Crystal, Symmetry, System, Method, Remark, Result
Na6H2ClF3, "Cm, #8", -, HSEsol, -, cell volume per atom 14 Å3/atom
(010)-oriented double perovskite La2LiSbO6 surface, -, 11.5 Å film, HSEsol+SOC, -, calculated E_g 4.0 eV
Pd8Si2S, "C2/m, #12", -, r2SCAN, -, shortest nearest-neighbor distance 2.338 Å
ordered Hg0.2Zn0.8S, "I-4, #82", "neutral H at an interstitial site, 30-atom cell", r2SCAN, -, total spin moment m_s of the cell 0.928 μ_B; maximum spin magnetic moment on a single atom 0.095 μ_B
(0001)-oriented Pd3V surface, "P63/mmc, #194", 4.4 Å film, PBEsol, doubtful, E_vac − E_F 5.2 eV
TiCu2Ga, Fm-3m, -, r2SCAN+D3(BJ), -, density of electronic states g(E) within roughly 0.4 eV on either side of the Fermi level 0.389 states/eV per atom
ordered Sn0.5Si3.5C, "Cm, #8", -, TPSS, -, density of electronic states g(E) within roughly 0.4 eV on either side of the Fermi level 0.061 states/eV per atom
NaClF2, R-3m, "(10-10) surface, 8.6 Å film", MGGAC, -, E_vac − E_VBM 7.6 eV